Simulation summary

fcc Cu asymmetric Σ75 grain boundary (3 -4 0)/(2 -11 10) (52.2°) with interstitial C (site ranked 37 of 70 by stability with a machine-learned interatomic potential (1 = most stable), 1.04 solute atoms/nm²) was studied in DFT (PBEsol) (remark: not checked against measurements; may depend on the cell's size), where its segregation energy vs. lowest-energy bulk site in Cu (E_seg < 0: bound) equals -0.52 eV.